Simulation summary

[MS1] TlF(010) surface (Pmmn), 17.8 Å film (remark: doubtful: it includes the strain energy of another functional's geometry): γ_surf = 0.15 J/m²
[PBEsol] Al3Ru2 (I4/mmm): electronic DOS in a window of about ±0.4 eV centered on the Fermi energy = 0.354 states/eV per atom
[HSE06] scheelite-type LuVO4 (I41/a), (101) surface, 13.5 Å film: electron affinity χ = 2.56 eV
[MS-PBEl] CaHgBr2 (R-3m), (11-20) surface, 10.4 Å film: VBM depth below vacuum = 4.96 eV
[r²SCAN] MoN2(11-20) surface (P-6m2), 8.7 Å film: mean nearest-neighbor separation = 1.588 Å, height difference between the highest and lowest nuclei in the film = 7.211 Å, shortest nearest-neighbor distance = 1.314 Å
[EV93] Y2VAsO8 (I-4m2): calculated bandgap energy = 3.69 eV
[MACE-MPA-0 (machine-learned potential)] ZrF4(001) surface (P21/c), 7.7 Å film: γ_surf = 0.37 J/m²
[r²SCAN] RhKCs2F6 (No. 225), Rb dopant on a K site, sublattice concentration 1/4: cell length a = 9.113 Å, average distance from the dopant site to its 6 nearest neighbors = 2.583 Å, volumetric strain based on volume per atom = 1.711 %
[r²SCAN] WTiSi (Pnma), v_Ti^0, 24-atom cell: average outward movement of the atoms coordinating the defect site = -0.023 Å, largest host-atom relaxation distance = 0.142 Å
[r²SCAN] Ni2Rh3Hf3B (P-62m), Rh_Ni^0, 27-atom cell: electronic DOS in a window of about ±0.4 eV centered on the Fermi energy = 0.444 states/eV per atom
[N12-SX] GeS2(100) surface (Fdd2), 9.2 Å film: calculated minimum direct band gap = 2.541 eV
[LDA] AlIn2Te4 (I-42m), Ge_In, 1 in 8: energy of substitution = 0.73 eV
[PBEsol] Ti2TaZn6 (P6/mmm), (10-10) surface, 6.3 Å film: electronic DOS in a window of about ±0.2 eV centered on the Fermi energy = 1.155 states/eV per atom
[r²SCAN] GaTi2C(11-20) surface (R3m), 9.1 Å film: work function = 2.89 eV
[r²SCAN] Al3InAs3Sb (Pm), Be_Al (next to 4 As), 1 in 12: cell length a = 5.889 Å, cell length b = 4.134 Å, cell parameter along the c axis = 8.293 Å, average distance from the dopant site to its 4 nearest neighbors = 2.330 Å, volumetric strain based on volume per atom = -1.700 %
[EAM (force field)] Ni3Pt2Co2 (I4/mmm): C44 = 98.18 GPa, ν (Hill average) = 0.363, aggregate compressional wave velocity V_P = 4.326 km s⁻¹, speed of sound (shear waves, polycrystal) = 2.005 km s⁻¹, Debye temperature from elastic constants = 293.1 K
[r2SCAN+SOC] Al4PtRh3 (P4/mmm): electronic DOS in a window of about ±0.4 eV centered on the Fermi energy = 0.297 states/eV per atom
[HSEsol] ZnRh2Y2 (C2/c): calculated bandgap energy = 0.00 eV
[PBEsol] kesterite ZnCu2GeS4 (I-4), Pd_Zn, 1 in 5 (remark: doubtful): energy of substitution = 1.73 eV
[HSE06] Ga2S2Te (I41md): cell length a = 7.162 Å, cell parameter along the c axis = 10.28 Å
[LDA] ZnHgSeTe(100) surface (Pmn21), 4.3 Å film: calculated bandgap energy = 1.88 eV
[MS-PBEl] Bi2RbCsH2 (P1) (remark: doubtful: it includes the strain energy of another functional's geometry): CsBiH–RbBiH mixing energy (C2/m endmembers as reference) = 1.357 meV atom⁻¹
[HSE06+D3(BJ)] Bi2ZnF12 (P-1): calculated minimum direct band gap = 4.356 eV
[r²SCAN] NiGeO3(11-20) surface (R-3), 4.9 Å film: VBM depth below vacuum = 6.71 eV